Simulation summary

Within r²SCAN, Sr₂Rh intermetallic (space group No. 225) (r2SCAN-optimized geometry) (remark: the lattice has imaginary phonons at 295 K in one or more functionals) is found to have a ballistic-limit conductance per cross-sectional area, current crossing the (001) plane of 0.413 ×10¹⁵ S/m², a ballistic-limit conductance per cross-sectional area, current crossing the (110) plane of 0.449 ×10¹⁵ S/m² and a ballistic-limit conductance per cross-sectional area, current crossing the (111) plane of 0.470 ×10¹⁵ S/m².

Al diffusion along the coincidence interface of Cu(111) with Ta-terminated WC-type TaN(0001) (domain-matched at 4:3 surface unit cells, 30° twist, TaN carrying strains of -0.6% and -0.6%) was studied in RPBE (remark: the same calculation in r2SCAN missed its lab check; an idealized interface), where its relative energy of substitutional Al, referenced to the most stable Al state there equals 0.00 eV, its ΔE(Al_Cu–V_Cu) vs. the lowest-energy Al configuration there equals 0.47 eV and its ΔE of the Al interstitial or interstitialcy vs. the most stable Al configuration there equals 0.52 eV.

Within r²SCAN, a Zn atom (bonded to 4 O at 1.89 to 1.98 Å) in amorphous In-Ga-Zn-O (In:Ga:Zn = 2:2:1) (sample 1, generated by quenching, no defect introduced) (remark: such values missed their lab check; a learned potential made the glass) is found to have a ⁶⁷Zn NMR quadrupolar coupling parameter C_Q of 10.9 MHz and a quadrupolar asymmetry parameter η_Q of 0.74.

Within r²SCAN, Ta (space group No. 229) (relaxed [111] tensile loading at a fixed hydrostatic pressure of −2 GPa, stress and strain measured from equilibrium at that pressure) (remark: the structure may change to another form before the highest stress; past the first instability in r2SCAN) is found to have a dilatation at 20% applied strain in tension of 6.7 %, a dilatation at 22.5% applied strain in tension of 8.0 %, a dilatation at 25% applied strain in tension of 9.2 %, a dilatation at 27.5% applied strain in tension of 10.3 %, a dilatation at 30% applied strain in tension of 11.6 % and a dilatation at 32.5% applied strain in tension of 12.8 %.

The reaction GeCl4 → GeCl3* + Cl* (opening one of the surface's Si-Si bonds) on Si(100)-(2×1), with one H on each dimer atom (1.18 nm² cell) was studied in r2SCAN+rVV10 (remark: not checked against measurements), where its ΔE, separated reactants → adsorbed products equals -0.84 eV.

interstitial N at the coincidence interface of tetragonal WSi2(110) with N-terminated TiN(111) (most stable solute position, Γ = 1/0.71 atoms/nm², 4:9 interface supercell, twisted by 0.2°, TiN lattice strained 1.2% and 0.4%) was studied in r²SCAN (remark: an idealized interface, with no sites tried inside the TiN), where its minimum N-Si distance from the solute equals 1.80 Å, its minimum N-W distance from the solute equals 2.27 Å, its Bader charge of the N solute equals -2.13 e and its site volume of the N solute from Voronoi tessellation equals 11.3 Å³.

the (110) surface of rutile (P42/mnm) TiO2 (with water at a chemical potential of -1.5 eV from a free molecule's energy at 0 K, lowest termination found) was studied in r2SCAN+rVV10 (remark: not checked against measurements), where its surface energy equals 0.89 J/m² and its water coverage equals 0 H2O per nm².

the lithium tantalum oxide LiTaO₃ (space group No. 161) (LiNbO₃-type, uniaxial tension along [101̄1], other stress components relaxed) was studied in r²SCAN (remark: past the first instability in r2SCAN), where its effective elastic modulus of the slowest sound wave at tensile strain ε = 15% equals -11.7 GPa and its effective elastic modulus of the slowest sound wave at tensile strain ε = 17.5% equals -22.3 GPa.

Within r2SCAN+rVV10, the reaction Si-O + HF → Si-F + H-O of one molecule with one Si-O bond in non-crystalline SiO₂ (for one 1.63 Å Si–O bond chosen for its low-energy transition state, attacked Si coordinated by 4 O, leaving O by 2 Si, Si–O–Si angle 125°) (remark: a learned potential made the glass) is found to have a ZPE correction to the energy of the reactant complex (relative to the isolated molecule and pristine glass) of 0.07 eV, a ZPE(TS) − ZPE(free gas) − ZPE(empty glass) of -0.01 eV and a zero-point contribution to the energy of reaction (referenced to the isolated molecule and pristine glass) of 0.10 eV.

Within HSE06-D3(BJ)//r2SCAN+rVV10, the reaction N-H* + AlEt3 → N-AlEt2* + C2H6 (first ligand exchange) on NH₂/NH-terminated β-Si₃N₄(0001) (6.0 NH₂ nm⁻², 6.0 NH nm⁻²) (surface cell area 1.50 nm²) (remark: not checked against measurements) is found to have an adsorption energy of the reactant before it reacts (negative values mean binding) of -1.72 eV, a net reaction energy including product desorption, from separated reactants to separated products of -1.47 eV, an energy change from the separated reactants to the separated products, at the energetically preferred site found of -2.13 eV, a ΔE_rxn from the separated reactants to the adsorbed products, prior to desorption of -1.78 eV and an energy required to desorb the gaseous product of 0.32 eV.

The band of the bend of GeH bonded to three Ge (6 modes per cell) at the reacting site after the step O-H* + HfCl4 → O-HfCl3* + HCl on fully passivated Ge(100)-2×1 with one OH on each dimer atom along one side of the row and one H on each along the other (1.3 nm² supercell) was studied in r2SCAN+rVV10 (remark: the product may have lower forms), where its harmonic freq. (intensity-weighted avg.) equals 548 cm^-1 and its harmonic frequency with H replaced by D equals 391 cm^-1.

Within r2SCAN+rVV10, the etch step *AlF2 + *F → AlF3(g) (the Al is an adatom, and takes F from the terrace) on NiAl(110) with 4.3 F per nm² on its terrace (0.92 nm² cell) (remark: the saddle may be that of another motion) is found to have a zero-point-energy contribution to the activation barrier of -0.01 eV.